Calculated properties

a-InGaZnO (In:Ga:Zn = 4:2:3), O atom (of a hydroxyl; neighbours Ga at 1.89 Å (which has 5 O), Zn at 1.93 Å (4 O); H at 0.995 Å; 0.99 Å from the defect) at interstitial H (charge +1; as a hydroxyl; nearest metals Ga at 2.3 Å, Zn at 2.4 Å, Ga at 2.8 Å, In at 3.1 Å and Zn at 3.2 Å) / HSE06 on r2SCAN geometries (remark: such values missed their lab check; a learned potential made the glass; the sign means little, as η is near 1) / ¹⁷O quadrupolar coupling constant C_Q: -5.07 MHz / EFG asymmetry parameter η: 0.91
amorphous HfO2 bearing 6.7 OH groups per square nanometer, surface Hf atom (bonded to 6 O, and to Cl of the adsorbate; 3.2 Å below the adsorbate-free surface's top heavy atom) beside reacted SiCl4 (split into Cl3Si (on O) and Cl (on Hf)), coverage 0.84 per nm² / r2SCAN ΔSCF on r2SCAN+rVV10 geometries (remark: its lab check passed, but had no case like this; one small patch, and a learned potential made the glass; other products may be lower; less sure for a transition metal in a compound) / hafnium 4f7/2 core-electron binding energy shift (ΔCEBE) from the same level in the substrate: 0.33 eV / initial-state contribution to the Hf 4f7/2 core-level shift relative to the substrate peak: 0.30 eV / Hf 4f7/2 core-level shift from the substrate line (final-state part only): 0.03 eV
breakdown of Co(CH2CCH2)(CO)3 already adsorbed on cobalt (0001) into Co(CH2CCH2)(CO)2* and CO* / rev-vdW-DF2 (remark: this method puts whole depositions too far uphill) / ΔE_rxn (species adsorbed separately): -0.13 eV
Si2H6 on AlN(0001) with 75% of top Al sites capped by NH2 and 25% by NH3, coverage 1.00 per nm², intact / r2SCAN+rVV10 (remark: the slab has an unscreened polarization field) / E_def(surface): 0.01 eV / distortion energy of the adsorbate, E_dist,ads: 0.05 eV / interaction energy (E_int) of the distorted fragments, adsorbate and surface: -0.39 eV / change in nonlocal dispersion energy on adsorption: -0.22 eV
B1 MgO, nitrogen-for-oxygen substitution (NO), charge +1, 2 unpaired electrons, no free-carrier scattering, 1e20 defects/cm³ / PBEsol (partly with r2SCAN force constants) + T-matrix and Boltzmann transport (remark: the same calculation in r2SCAN missed its lab check on dopants that give free carriers; leaves out scattering by the defect's spin or reorientation; sensitive to a small gap between the defect's levels) / LTC at 300 K with the defect modelled solely by its mass difference ΔM: 54.1 W/mK
the gas-phase dissociation InHBr → InH + Br / PBE0-D3(BJ)//ωB97X-D3(BJ) (remark: not checked against measurements) / bond cleavage energy at 0 K: 2.31 eV
gas-phase reaction Al(CH3O)I2 → AlHI2 + HCHO / optB88-vdW//PBE0-D3(BJ) (remark: the same calculation in ωB97M-V missed its lab check on main-group barriers; the saddle lies below the separated products) / enthalpy of activation at 298 K for a single step: 167.7 kJ/mol
an isolated pair of neutral Si and Sb atoms, lowest electronic state found, head-on collision, by centre-of-mass energy / scalar-relativistic LDA (remark: not checked against measurements) / distance of closest approach at 1 eV: 1.752 Å / distance of closest approach at 3 eV: 1.687 Å / distance of closest approach at 10 eV: 1.537 Å / distance of closest approach at 30 eV: 1.317 Å / distance of closest approach at 100 eV: 1.029 Å / distance of closest approach at 300 eV: 0.793 Å